Simulation summary

the gas-phase reaction HfCpCl3 + cyclo[CH2SiH2CH2SiH2] → Hf(CH2SiH2CH2SiH2Cl)CpCl2 (second reactant: a molecular model of a carbosilane ring of two Si; surface modeled: a low-k organosilicate) was studied in transition-state theory with Eckart tunneling on r2SCAN-D4//ωB97X-D3(BJ) (remark: not checked against measurements; another of the model's groups binds in the highest saddle, which may lie too low), where its log10 k_HPL at 100 °C (k in cm³/molecule/s) equals -34.3, its log10 k_HPL at 200 °C (k in cm³/molecule/s) equals -30.5, its log10 k_HPL at 300 °C (k in cm³/molecule/s) equals -28.0 and its log10 k_HPL at 400 °C (k in cm³/molecule/s) equals -26.2.
the vapor-phase conversion of BBr₃ and AlH₃ into BHBr₂ and AlH₂Br by exchange of ligands was studied in transition-state theory with Eckart tunneling on PW6B95-D3(BJ)//ωB97X-D3(BJ) (remark: not checked against measurements; in ωB97M-V at 300 °C it's limited by collisions, so only an upper bound; overstated, as the saddle lies below the reactants), where its log10 k_HPL at 100 °C (k in cm³/molecule/s) equals -9.4, its log10 k_HPL at 200 °C (k in cm³/molecule/s) equals -9.3, its log10 k_HPL at 300 °C (k in cm³/molecule/s) equals -9.3 and its log10 k_HPL at 400 °C (k in cm³/molecule/s) equals -9.2.
Within transition-state theory with Eckart tunneling on PBE0-D3(BJ)//ωB97X-D3(BJ), the gas-phase reaction Ti(N(CH3)2)4 + cyclo[CH2SiH2CH2SiH2] → Ti(CH2SiH2CH2SiH2N(CH3)2)(N(CH3)2)3 (second reactant: a molecular model of a carbosilane ring of two Si; surface modeled: a low-k organosilicate) (remark: not checked against measurements; another of the model's groups binds in the highest saddle, which may lie too low) is found to have a log10 k_HPL at 100 °C (k in cm³/molecule/s) of -27.0, a log10 k_HPL at 200 °C (k in cm³/molecule/s) of -24.9, a log10 k_HPL at 300 °C (k in cm³/molecule/s) of -23.5 and a log10 k_HPL at 400 °C (k in cm³/molecule/s) of -22.4.
the gas-phase ligand exchange TiF4 + BCl3 → TiClF3 + BCl2F was studied in transition-state theory with Eckart tunneling on PBE0-D3(BJ)//ωB97X-D3(BJ) (remark: not checked against measurements; part of the path wasn't followed, so the barrier may be higher), where its log10 k_HPL at 100 °C (k in cm³/molecule/s) equals -16.7, its log10 k_HPL at 200 °C (k in cm³/molecule/s) equals -16.0, its log10 k_HPL at 300 °C (k in cm³/molecule/s) equals -15.6 and its log10 k_HPL at 400 °C (k in cm³/molecule/s) equals -15.2.
the gas-phase reaction HfCp2Cl2 + SiH3NHSiH3 → Hf(N(SiH3)2)Cp2Cl + HCl (second reactant: a molecular model of an imide bridge; surface modeled: silicon nitride) was studied in transition-state theory with Eckart tunneling on r2SCAN-D4//ωB97X-D3(BJ) (remark: not checked against measurements), where its log10 k_HPL at 100 °C (k in cm³/molecule/s) equals -25.7, its log10 k_HPL at 200 °C (k in cm³/molecule/s) equals -23.7, its log10 k_HPL at 300 °C (k in cm³/molecule/s) equals -22.5 and its log10 k_HPL at 400 °C (k in cm³/molecule/s) equals -21.5.
the gas-phase reaction WCl5 + cyclo[OSiH2OSiH2OSiH2] → W(OSiH2OSiH2OSiH2Cl)Cl4 (second reactant: a molecular model of a siloxane ring of three Si; surface modeled: silica) was studied in transition-state theory with Eckart tunneling on PBE0-D3(BJ)//ωB97X-D3(BJ) (remark: not checked against measurements; strong spin-orbit coupling is left out), where its log10 k_HPL at 100 °C (k in cm³/molecule/s) equals -20.3, its log10 k_HPL at 200 °C (k in cm³/molecule/s) equals -19.2, its log10 k_HPL at 300 °C (k in cm³/molecule/s) equals -18.4 and its log10 k_HPL at 400 °C (k in cm³/molecule/s) equals -17.8.
the Nb((CH₃)₃CN)(N(CH₃)₂)3 + H₂O → Nb((CH₃)₃CNH)(N(CH₃)₂)3(OH) addition channel in the gas phase was studied in transition-state theory with Eckart tunneling on PW6B95-D3(BJ)//ωB97X-D3(BJ) (remark: not checked against measurements; may be far slower at low pressure), where its log10 k_HPL at 100 °C (k in cm³/molecule/s) equals -18.2, its log10 k_HPL at 200 °C (k in cm³/molecule/s) equals -17.3, its log10 k_HPL at 300 °C (k in cm³/molecule/s) equals -16.6 and its log10 k_HPL at 400 °C (k in cm³/molecule/s) equals -16.1.
the gas-phase oxidative addition Ir(acac)(CO)2 + Si2H6 → Ir(SiH3)2(acac)(CO)2 (acac: acetylacetonate) was studied in transition-state theory with Eckart tunneling on ωB97M-V//ωB97X-D3(BJ) (remark: this method missed its lab check on rates; may be far slower at low pressure), where its log10 k_HPL at 100 °C (k in cm³/molecule/s) equals -25.3, its log10 k_HPL at 200 °C (k in cm³/molecule/s) equals -23.0, its log10 k_HPL at 300 °C (k in cm³/molecule/s) equals -21.6 and its log10 k_HPL at 400 °C (k in cm³/molecule/s) equals -20.5.